Computed values

Within HSE06 hybrid DFT, trigonal NaBCNH3 (space group #164) is found to have a net moment of 0.00 μB per atom. Within r2SCAN+rVV10, tetragonal CaLa2Te4 (space group #122) is found to have an energy of formation of -1.88 eV per atom. Within r2SCAN with spin-orbit coupling, hexagonal Na3Bi (space group P63/mmc) is found to have an inversion energy by r2SCAN (negative if inverted) of -0.18 eV. YBC (space group Cmcm) was studied in r2SCAN+rVV10, where its width of the hyperbolic range of photon energy equals 0.00 eV, its chroma C* equals 11, its lightness L* equals 73, its redness a* equals -5, its yellowness b* equals 10 and its least plasma energy over polarisations equals 3.32 eV. trigonal Sr2LaP2 (space group #164) was studied in r2SCAN+rVV10, where its energy of formation equals -1.32 eV per atom. orthorhombic Cs3LiAg2Te3 (space group #63) was studied in r2SCAN+rVV10, where its energy of formation equals -0.92 eV per atom. hexagonal LiBa2Ge3 (space group #191) was studied in r2SCAN meta-GGA, where its energy of formation equals -0.64 eV per atom. orthorhombic NdAgTe2 (space group #18) was studied in r2SCAN, from the elastic constants, where its longitudinal sound speed of a polycrystal equals 3.20 km/s, its shear sound speed of a polycrystal equals 1.69 km/s and its Debye temperature from the elastic constants equals 176 K. Within r2SCAN+rVV10, SrPtAs (space group P63/mmc) is found to have an energy of formation of -1.13 eV per atom. orthorhombic GaOF (space group #62) was studied in the Bethe-Salpeter equation (on r2SCAN's bands), where its binding energy of the lowest singlet exciton by the Bethe-Salpeter equation equals 0.572 eV, its height of the first bright exciton above the lowest singlet equals 70 meV, its total oscillator strength of the first bright exciton equals 0.53 per nm³ and its height of the lowest singlet exciton above the lowest triplet equals 116.6 meV. trigonal SrCaPt2P2 (space group #164) was studied in r2SCAN+rVV10, from the optical spectrum, where its plasma energy of the free electrons equals 5.24 eV. tetragonal CsAl2OF5 (space group #109) was studied in HSE06 hybrid DFT, where its energy of formation equals -3.42 eV per atom.